Computed values

[r2SCAN+rVV10 shifted to the HSE06 gap] Na3AlBi2 (space group Ibam): n∞ = 3.44, high-frequency dielectric constant = 11.9, index of refraction n for 589 nm light = 3.91, zero-frequency electronic birefringence Δn(0) = 0.320, Δn(589 nm) = 1.076, optical absorption edge at 1 μm⁻¹ (direct transitions only) = 0.93 eV
[HSE06] Rb2LiRuF6 (space group Fm-3m): calculated direct band gap = 2.67 eV